At the optB88-vdW//r²SCAN+rVV10 level, the reaction O-H* + HfCp(NMe2)3 → O-Hf(C5H5)(NMe2)2* + HNMe2 (HfCp(NMe2)3 = (cyclopentadienyl)tris(dimethylamido)hafnium) at a full inhibitor layer of butyltrihydroxysilane (bound by Si(nBu)(OH)3 + H* → SiC4H11O2* + H2O; 2.8 per nm²), less one molecule per cell, on amorphous SiO2 with 4.1 OH per nm² (1.45 nm² cell) (remark: not checked against measurements; one patch of a glass that a learned potential made; the slab has a lower form) shows a transition-state energy (relative to the separated reactants) of -1.53 eV, a shift of the transition-state energy by the inhibitor (inhibited less uninhibited surface, each at its best site) of 0.37 eV, a reaction energy (from the separated reactants to the adsorbed products) of -2.17 eV and a reaction energy (from the separated reactants to the separated products) of -1.24 eV.